When titanium cobalt boride (Ti$_{3}$Co$_{20}$B$_{6}$) in Fm$\bar{3}$m, cubic is calculated with r2SCAN, the zz component of the B electric-field-gradient tensor in its principal axis system is 0.28 ×10²¹ V/m², the EFG asymmetry parameter η at the B site is 0.00, the B NQCC (absolute value) is 0.273 MHz and the max. NQR freq. (B) is 0.136 MHz.

When Y$_{5}$AsTe$_{4}$ in I4/mmm, tetragonal is calculated with r²SCAN+rVV10, the zz component of the As electric-field-gradient tensor in its principal axis system is -7.02 ×10²¹ V/m², the EFG asymmetry parameter η at the As site is 0.00, the As NQCC (absolute value) is 52.8 MHz and the max. NQR freq. (As) is 26.4 MHz.

When rubidium lanthanum hafnium sulfide (Rb$_{3}$La$_{3}$HfS$_{8}$) in R$\bar{3}$m, rhombohedral is calculated with r²SCAN+rVV10, the zz component of the Rb electric-field-gradient tensor in its principal axis system is -5.73 ×10²¹ V/m², the EFG asymmetry parameter η at the Rb site is 0.05, the Rb NQCC (absolute value) is 18.5 MHz, the max. NQR freq. (Rb) is 9.25 MHz, the zz component of the La electric-field-gradient tensor in its principal axis system is 9.56 ×10²¹ V/m² and the EFG asymmetry parameter η at the La site is 0.18.

When strontium iron chloride (SrFeCl$_{4}$) in I4$_{1}$22, tetragonal is calculated with r²SCAN+U+rVV10, the zz component of the Cl electric-field-gradient tensor in its principal axis system is 7.39 ×10²¹ V/m², the EFG asymmetry parameter η at the Cl site is 0.51, the Cl NQCC (absolute value) is 14.6 MHz and the max. NQR freq. (Cl) is 7.60 MHz.

We ran r2SCAN on barium ruthenium oxide (Ba$_{2}$Ru$_{7}$O$_{18}$) in P$\bar{1}$, triclinic and found that its zz component of the Ba electric-field-gradient tensor in its principal axis system is 4.78 ×10²¹ V/m², its EFG asymmetry parameter η at the Ba site is 0.98, its Ba NQCC (absolute value) is 27.3 MHz and its max. NQR freq. (Ba) is 15.7 MHz.

When niobium palladium sulfide (Nb$_{2}$PdS$_{6}$) in C2/m, monoclinic is calculated with r²SCAN+rVV10, the zz component of the Nb electric-field-gradient tensor in its principal axis system is -5.57 ×10²¹ V/m², the EFG asymmetry parameter η at the Nb site is 0.79, the Nb NQCC (absolute value) is 43.1 MHz and the max. NQR freq. (Nb) is 6.80 MHz.

When yttrium silver germanide (Y$_{2}$AgGe$_{2}$) in P4/mbm, tetragonal is calculated with r2SCAN, the zz component of the Y electric-field-gradient tensor in its principal axis system is 4.04 ×10²¹ V/m², the EFG asymmetry parameter η at the Y site is 0.88, the zz component of the Ag electric-field-gradient tensor in its principal axis system is -0.18 ×10²¹ V/m², the EFG asymmetry parameter η at the Ag site is 0.00, the zz component of the Ge electric-field-gradient tensor in its principal axis system is -12.1 ×10²¹ V/m² and the EFG asymmetry parameter η at the Ge site is 0.12.

We ran r2SCAN on intermetallic V$_{2}$CrGa in Ama2, orthorhombic and found that its zz component of the Cr electric-field-gradient tensor in its principal axis system is 1.58 ×10²¹ V/m², its EFG asymmetry parameter η at the Cr site is 0.80, its Cr NQCC (absolute value) is 5.73 MHz, its max. NQR freq. (Cr) is 3.16 MHz, its zz component of the Ga electric-field-gradient tensor in its principal axis system is 1.56 ×10²¹ V/m² and its EFG asymmetry parameter η at the Ga site is 0.89.

When CsLiSr2I6 in R3, #146 is calculated with r²SCAN+rVV10, the zz component of the Cs electric-field-gradient tensor in its principal axis system is 5.02 ×10²¹ V/m², the EFG asymmetry parameter η at the Cs site is 0.00, the Cs NQCC (absolute value) is 0.417 MHz, the max. NQR freq. (Cs) is 0.089 MHz and the zz component of the Li electric-field-gradient tensor in its principal axis system is 0.00 ×10²¹ V/m².

We ran r²SCAN+rVV10 on barium silver zirconium sulfide (BaAg$_{2}$ZrS$_{4}$) in I222, orthorhombic and found that its zz component of the Ag electric-field-gradient tensor in its principal axis system is -14.5 ×10²¹ V/m², its EFG asymmetry parameter η at the Ag site is 0.36, its zz component of the Ba electric-field-gradient tensor in its principal axis system is -3.66 ×10²¹ V/m², its EFG asymmetry parameter η at the Ba site is 0.83, its Ba NQCC (absolute value) is 20.9 MHz and its max. NQR freq. (Ba) is 11.6 MHz.

We ran r²SCAN+U+rVV10 on CsK2MnCl5 in I4/mcm and found that its zz component of the Cs electric-field-gradient tensor in its principal axis system is -4.84 ×10²¹ V/m², its EFG asymmetry parameter η at the Cs site is 0.00, its Cs NQCC (absolute value) is 0.402 MHz, its max. NQR freq. (Cs) is 0.086 MHz, its zz component of the K electric-field-gradient tensor in its principal axis system is -1.48 ×10²¹ V/m² and its EFG asymmetry parameter η at the K site is 0.21.

When RbAgSO$_{4}$ in P31c, trigonal is calculated with r2SCAN, the zz component of the Rb electric-field-gradient tensor in its principal axis system is -4.33 ×10²¹ V/m², the EFG asymmetry parameter η at the Rb site is 0.00, the Rb NQCC (absolute value) is 14.0 MHz, the max. NQR freq. (Rb) is 6.98 MHz, the zz component of the Ag electric-field-gradient tensor in its principal axis system is 9.80 ×10²¹ V/m² and the EFG asymmetry parameter η at the Ag site is 0.00.

When sodium thallium yttrium oxide (Na$_{3}$TlY$_{2}$O$_{6}$) in C2/m, monoclinic is calculated with r2SCAN, the zz component of the Tl electric-field-gradient tensor in its principal axis system is 9.18 ×10²¹ V/m², the EFG asymmetry parameter η at the Tl site is 0.08, the zz component of the Y electric-field-gradient tensor in its principal axis system is 4.78 ×10²¹ V/m² and the EFG asymmetry parameter η at the Y site is 0.00.

We ran r2SCAN on intermetallic La$_{2}$MnRu$_{2}$ in Immm, orthorhombic and found that its zz component of the La electric-field-gradient tensor in its principal axis system is 5.76 ×10²¹ V/m², its EFG asymmetry parameter η at the La site is 0.16, its La NQCC (absolute value) is 28.7 MHz, its max. NQR freq. (La) is 6.13 MHz, its zz component of the Mn electric-field-gradient tensor in its principal axis system is 9.45 ×10²¹ V/m² and its EFG asymmetry parameter η at the Mn site is 0.42.

We ran r2SCAN on intermetallic Sc$_{4}$CoPt$_{2}$Zn in R$\bar{3}$m, rhombohedral and found that its zz component of the Co electric-field-gradient tensor in its principal axis system is 0.37 ×10²¹ V/m², its EFG asymmetry parameter η at the Co site is 0.73, its Co NQCC (absolute value) is 3.74 MHz, its max. NQR freq. (Co) is 0.755 MHz, its zz component of the Zn electric-field-gradient tensor in its principal axis system is -0.26 ×10²¹ V/m² and its EFG asymmetry parameter η at the Zn site is 0.13.

When intermetallic AgZn$_{2}$Al$_{6}$ in C2/c, monoclinic is calculated with r2SCAN, the zz component of the Ag electric-field-gradient tensor in its principal axis system is 3.81 ×10²¹ V/m², the EFG asymmetry parameter η at the Ag site is 0.45, the zz component of the Zn electric-field-gradient tensor in its principal axis system is 1.53 ×10²¹ V/m², the EFG asymmetry parameter η at the Zn site is 0.37, the Zn NQCC (absolute value) is 4.52 MHz and the max. NQR freq. (Zn) is 1.32 MHz.

We ran r2SCAN on intermetallic Ni$_{8}$Pt$_{2}$Zn in C2/m, monoclinic and found that its zz component of the Zn electric-field-gradient tensor in its principal axis system is -0.52 ×10²¹ V/m², its EFG asymmetry parameter η at the Zn site is 0.91, its Zn NQCC (absolute value) is 1.53 MHz and its max. NQR freq. (Zn) is 0.412 MHz.

When potassium lead yttrium chloride (KPbYCl$_{6}$) in P$\bar{3}$1c, trigonal is calculated with r²SCAN+rVV10, the zz component of the K electric-field-gradient tensor in its principal axis system is 0.44 ×10²¹ V/m², the EFG asymmetry parameter η at the K site is 0.00, the K NQCC (absolute value) is 0.648 MHz, the max. NQR freq. (K) is 0.324 MHz, the zz component of the Pb electric-field-gradient tensor in its principal axis system is 6.02 ×10²¹ V/m² and the EFG asymmetry parameter η at the Pb site is 0.00.

We ran r2SCAN on intermetallic YAg$_{5}$ in F$\bar{4}$3m, cubic and found that its zz component of the Y electric-field-gradient tensor in its principal axis system is 0.00 ×10²¹ V/m².

We ran r²SCAN+rVV10 on C3H3AgN2O3S in P21/c and found that its zz component of the S electric-field-gradient tensor in its principal axis system is -0.72 ×10²¹ V/m², its EFG asymmetry parameter η at the S site is 0.86, its S NQCC (absolute value) is 1.22 MHz and its max. NQR freq. (S) is 0.679 MHz.

We ran r2SCAN on intermetallic Fe$_{2}$VAl in P4/mmm, tetragonal and found that its zz component of the Al electric-field-gradient tensor in its principal axis system is -0.94 ×10²¹ V/m², its EFG asymmetry parameter η at the Al site is 0.00, its Al NQCC (absolute value) is 3.33 MHz and its max. NQR freq. (Al) is 0.999 MHz.

When MgTiRh2 in P4/mmm is calculated with r2SCAN, the zz component of the Mg electric-field-gradient tensor in its principal axis system is -0.03 ×10²¹ V/m², the zz component of the Ti electric-field-gradient tensor in its principal axis system is 1.40 ×10²¹ V/m², the EFG asymmetry parameter η at the Ti site is 0.00, the Ti NQCC (absolute value) is 8.35 MHz, the max. NQR freq. (Ti) is 1.79 MHz and the zz component of the Rh electric-field-gradient tensor in its principal axis system is -3.80 ×10²¹ V/m².

We ran r²SCAN+rVV10 on calcium lanthanum telluride (CaLa$_{4}$Te$_{5}$) in I4/mmm, tetragonal and found that its zz component of the Ca electric-field-gradient tensor in its principal axis system is -0.29 ×10²¹ V/m², its EFG asymmetry parameter η at the Ca site is 0.00, its Ca NQCC (absolute value) is 0.285 MHz and its max. NQR freq. (Ca) is 0.061 MHz.

We ran r²SCAN+rVV10 on C$_{12}$H$_{12}$BiI$_{3}$N$_{2}$ in P$\bar{1}$, triclinic and found that its zz component of the Bi electric-field-gradient tensor in its principal axis system is 37.6 ×10²¹ V/m², its EFG asymmetry parameter η at the Bi site is 0.04, its Bi NQCC (absolute value) is 383 MHz and its max. NQR freq. (Bi) is 63.9 MHz.